- Ca2La4Pd3Pt3 [I4/mmm]: PBEsol volume 22.7 Å3/atom